Computed values

| compound | space group | theory | result |
|---|---|---|---|
| In6Ge2IrO8 | Fm-3m | r2SCAN | NN Ge–O separation 1.80 angstrom; NN In–O separation 2.35 angstrom; NN In–Ir separation 2.54 angstrom |
| InYb2 | No. 62 | r2SCAN | ρ × λ (worst axis) 39.5 ×10⁻¹⁶ Ω m² |
| Am2In2Ba4O11 | No. 38 | r2SCAN | ΔH_f -2.69 eV/atom |
| Ca3PdN | Pm-3m | r2SCAN | modulus of rigidity 33.4 GPa; E 84.5 GPa; Poisson's ratio (μ) 0.27; crystallographic density D_x 3.67 g/cc; B 60.1 GPa; A^U 0.39 |